Calculations on the Cs2Ti5O10(001) surface (No. 63) with DFT (r2SCAN) yield a surface energy γ of 0.3 J/m².
With DFT (r2SCAN), we obtain for the (100) surface of Mg13In4Al12 (I-43m) a surface energy γ of 0.7 J/m².
With DFT (r2SCAN), we obtain for the Mg4Mo6O15(100) surface (No. 42) (remark: may be polar) a surface energy γ of 1.2 J/m².
With DFT (r2SCAN), we obtain for the (20-1) surface of Sc5Rh2 (C2/c) a surface energy γ of 1.4 J/m².
With DFT (r2SCAN), we obtain for the LiCuAl(0001) surface (No. 164) a surface energy γ of 0.3 J/m².
With DFT (r2SCAN), we obtain for the Mg2PdF6(100) surface (No. 136) a surface energy γ of 0.8 J/m².
With DFT (r2SCAN), we obtain for the (40-1) surface of Hf4Ir2Pd2Sn2SbAs (C2) a surface energy γ of 1.9 J/m².
Calculations on the (001) surface of Ti2CN (P4/nmm) with DFT (r2SCAN) yield a surface energy γ of 1.2 J/m².
Calculations on the GeO2(0001) surface (No. 194) with r2SCAN+rVV10 (remark: perhaps lowered by a distortion) yield a surface energy γ of 0.2 J/m².
With DFT (r2SCAN), we obtain for the (100) surface of Sr3Al2Ge3O12 (Ia-3d) (remark: may be polar) a surface energy γ of 1.3 J/m².
With DFT (r2SCAN), we obtain for the (110) surface of HgScAlSiO6 (C2) a surface energy γ of 1.0 J/m².
Calculations on the NaY2Al7C7(0001) surface (No. 164) with DFT (r2SCAN) yield a surface energy γ of 0.8 J/m².
Calculations on the (110) surface of LiMgZn12AlGeF32 (P1) with r2SCAN+rVV10 yield a surface energy γ of 0.7 J/m².
With DFT (r2SCAN), we obtain for the Ti2GaN(001) surface (No. 63) a surface energy γ of 1.5 J/m².
Calculations on the inverse spinel CuGa2O4(100) surface (No. 74) with r2SCAN+U+rVV10 yield a surface energy γ of 1.4 J/m².
Calculations on the Zr6NiSb2(21-30) surface (No. 189) (no spin) with DFT (r2SCAN) yield a surface energy γ of 1.7 J/m².